NbRuRhPt [No. 47] | LDA | formation energy from the elements -0.52 eV atom⁻¹
Ga2AlInP4 [Amm2] | PBEsol | formation energy from the elements -0.38 eV atom⁻¹
CaAl2SeTe3 [P1] | r2SCAN | formation energy from the elements -1.01 eV atom⁻¹
TaPt6Si4 [P-6m2] | r2SCAN | wavenumber of the lowest-lying optical phonon at the Brillouin zone centre (negative if imaginary) 21.08 cm⁻¹
PtRhB2 [No. 119], at 1.5 GPa | r2SCAN | volumetric change -0.815 %
K3Ag3Sb2 [No. 166] | PBEsol | wavenumber of the lowest-lying optical phonon at the Brillouin zone centre (negative if imaginary) 54.30 cm⁻¹
Fe3GaSn2 [P6/mmm] | HSE06 | formation energy from the elements 0.00 eV atom⁻¹
CsAgTe [No. 187] | PBEsol | computed minimum direct energy gap 0.590 eV
In6NP2As3 [No. 156] | GFN1-xTB (tight binding) | modulus of rigidity (Hill average) 16.29 GPa | Young's modulus (Voigt–Reuss–Hill average) 44.69 GPa | elastic tensor component C11 83.64 GPa | elastic tensor component C12 45.79 GPa | elastic tensor component C13 41.84 GPa | elastic tensor component C33 95.57 GPa
Sb2SSe2 [No. 12] | PET-MAD-S 1.6+D3(BJ) (machine-learned potential) | atomic volume 26.0 Å³/atom
LaZnSi [No. 109] | HISS | wavenumber of the lowest-lying optical phonon at the Brillouin zone centre (negative if imaginary) 99.77 cm⁻¹
NiAu3 [No. 123] | r2SCAN | density of states N(E) averaged over approximately EF ± 0.2 eV 0.569 states/eV per atom | polarization-averaged intraband plasma energy 5.932 eV | ab-plane unscreened plasma frequency 5.856 eV | intraband plasma frequency ωp (E ∥ c) 6.081 eV | orientationally averaged ρλ figure of merit 10.37 10⁻¹⁶ Ω m² | basal-plane ρλ 10.48 10⁻¹⁶ Ω m²
MgGaAl [No. 74] | r2SCAN | atomic volume 18.2 Å³/atom
LaFCl2 [C2/c] | PBEsol+SOC | computed minimum direct energy gap 4.389 eV
BaIr2Sb2 [No. 139] | HISS | wavenumber of the lowest-lying optical phonon at the Brillouin zone centre (negative if imaginary) 72.95 cm⁻¹
GaAsO3 [No. 160] | PBEsol | εs 10.1